Calculated properties

At the r²SCAN+U level, LiCaUF8 (I-4) (at 300 K) shows an a-axis phonon thermal conductivity κ_ph of 2.0 W/(m K), a b-axis lattice thermal conductivity of 2.0 W/(m K) and a κ_ph ∥ c of 1.6 W/(m K).
At the r2SCAN level, La2P4O13 (C2/c) shows an isochoric specific heat capacity (298 K) of 0.504 J/(g K).
At the r²SCAN+U level, SrFe3(PO4)3 (No. 74) (absolute temperature 600 K) shows an a-axis lattice thermal conductivity of a single 100 nm grain of 1.6 W/(m K), a κ_L ∥ b (within one 100 nm grain) of 1.4 W/(m K) and a lattice thermal conductivity along the c axis within a single 100 nm grain of 2.1 W/(m K).
At the r²SCAN + SOC level, holes in Ba3TiO5 (No. 140) shows a Seebeck coefficient S at T = 900 K and doping concentration 1e+18 cm⁻³ of 823 μV/K, a Seebeck coefficient S at T = 900 K and doping concentration 1e+19 cm⁻³ of 624 μV/K, a Seebeck coefficient S at T = 900 K and doping concentration 1e+20 cm⁻³ of 426 μV/K and a Seebeck coefficient S at T = 900 K and doping concentration 1e+21 cm⁻³ of 225 μV/K.
According to r2SCAN, LiB6C (No. 38) (remark: signs depend on the cell's orientation) has a frequency-doubling coefficient d32 of 1.68 pm/V, a frequency-doubling coefficient d31 of 1.11 pm/V and a frequency-doubling coefficient d33 of -0.31 pm/V.
According to r2SCAN, Ba4La2RuSbO12 (No. 12) has an E_form of -2.76 eV atom⁻¹.
At the r2SCAN level, CaGe (No. 63) shows a Ca rms displacement from equilibrium along a, ⟨u_a²⟩^(1/2), at 298 K of 0.095 Å, an rms vibrational amplitude of Ca in the b direction at 298 K of 0.095 Å, a u_rms,∥c(Ca, 298 K) of 0.095 Å, a Ge rms displacement from equilibrium along a, ⟨u_a²⟩^(1/2), at 298 K of 0.096 Å, an rms vibrational amplitude of Ge in the b direction at 298 K of 0.093 Å and a u_rms,∥c(Ge, 298 K) of 0.086 Å.
At the r²SCAN+rVV10 and HSE06 level, C8H8Br2CoN4 (No. 98) shows a wavenumber ν̃ of the most intense IR line of 1418 1/cm, an IR intensity of the most intense mode of 503 km/mol, an infrared intensity sum of 2086 km/mol and a highest polar LO phonon frequency of 3219 1/cm.
At the r2SCAN level, LaCu2 (No. 191) shows an average linear TEC at T = 100 K of 9.5 10⁻⁶/K, an average linear TEC at T = 200 K of 11.7 10⁻⁶/K, an average linear TEC at T = 300 K of 12.2 10⁻⁶/K, an average linear TEC at T = 400 K of 12.4 10⁻⁶/K, an average linear TEC at T = 500 K of 12.6 10⁻⁶/K and an average linear TEC at T = 700 K of 12.7 10⁻⁶/K.
At the r2SCAN level, BaNi2Ga (No. 166) shows a ħω_p of 3.7 eV, an rms Fermi velocity of 0.51 ×10⁶ m/s, a density of states at the Fermi level for both spins of 0.42 per eV per atom, an electron–phonon coupling constant λ of 0.26, a λ_tr of 0.28 and a phonon energy at which the cumulative transport electron-phonon coupling reaches half its total of 13 meV.
According to r²SCAN+rVV10, Rb2CoFeS4 (No. 70) (absolute temperature 300 K) (remark: These force constants put the top of the spectrum at 394 cm⁻¹, where frozen waves give 440, so the fit is doubtful) has an a-axis phonon thermal conductivity κ_ph of 2.8 W/(m K), a b-axis lattice thermal conductivity of 0.92 W/(m K) and a κ_ph ∥ c of 0.52 W/(m K).
At the HSE06 level, BaAg2CrS4 (No. 23) shows a high-frequency dielectric constant ε_∞ of 7.43, a refractive index of 2.73, a birefringence Δn of 0.200, a below-bandgap Fresnel reflectance of 0.215 and an electronic part of the polarisability (α_el) of 30.5 Å³ per formula unit.